r²SCAN predicts that Mo3Co (space group Pm-3n) (on the lattice of Mo3Al) has a DOS near E_F (about ±0.2 eV) of 0.821 states/eV per atom, a spin polarisation of the electronic states near the Fermi level of -24.13 % and a largest on-site spin moment of 1.811 μ_B.
HSEsol gives CrIrTa2 (space group P4/mmm) (pressure: 16 GPa) a DOS near E_F (about ±0.2 eV) of 0.408 states/eV per atom and a mean carrier speed at the Fermi energy of 4.766 10⁵ m/s.
WC gives Al3CoNiRu (space group P4mm) a DOS near E_F (about ±0.2 eV) of 0.393 states/eV per atom.
vdW-DF3-opt2 predicts that Nb2Co (space group I4/mcm) (+3% biaxial strain in the (110) plane) has a DOS near E_F (about ±0.2 eV) of 0.903 states/eV per atom, an elastic strain energy of 18.93 meV atom⁻¹ and an average in-plane stress (tensile positive) of 6.440 GPa.
optPBE-vdW gives CaGa6 (space group P4/mmm) a DOS near E_F (about ±0.2 eV) of 0.334 states/eV per atom.
HSE gives MoAgZn2 (space group P4/mmm) a DOS near E_F (about ±0.2 eV) of 0.253 states/eV per atom and a mean carrier speed at the Fermi energy of 8.739 10⁵ m/s.
HSE gives V2Ru3Zn (space group P4/mmm) (remark: doubtful: the k-mesh, or the interpolation on it, may be too coarse) a DOS near E_F (about ±0.2 eV) of 0.379 states/eV per atom.
SOGGA gives MgAuIn (space group F-43m) a DOS near E_F (about ±0.2 eV) of 0.384 states/eV per atom, a mean carrier speed at the Fermi energy of 10.96 10⁵ m/s, a shear modulus (VRH average) of 22.16 GPa, a polycrystalline Young's modulus (Hill) of 60.57 GPa, an elastic constant C11 of 104.1 GPa and an elastic constant C12 of 61.60 GPa.
r²SCAN predicts that Ge2Zn (space group Fm-3m) (remark: doubtful: the k-mesh, or the interpolation on it, may be too coarse) has a DOS near E_F (about ±0.2 eV) of 0.148 states/eV per atom and a mean carrier speed at the Fermi energy of 7.976 10⁵ m/s.
GGA-PBEsol predicts that O4Sr (space group C2/c) has a DOS near E_F (about ±0.2 eV) of 1.055 states/eV per atom.
GGA-PBEsol gives Hg3MgNiRh (space group C2/m) a DOS near E_F (about ±0.2 eV) of 0.435 states/eV per atom.
r²SCAN predicts that C5VW4 (space group P-6m2) has a DOS near E_F (about ±0.2 eV) of 0.301 states/eV per atom.